Calculated properties

Mg3Rh2PdSn3 (P-62m) was studied in r2SCAN, where its unscreened plasma energy of free electrons equals 3.87 eV, its least unscreened plasma energy over polarisations equals 3.29 eV, its lowest plasmon equals 15.58 eV, its plasmonic quality −ε1/ε2 at 633 nm equals 0.24, its sunlight absorbed by an opaque piece equals 44 % and its daylight through a 10 nm film equals 34 %.
MgAl4VO8 (R3m) was studied in r2SCAN+U, where its hole mass (in the ab plane) equals 22 m_e.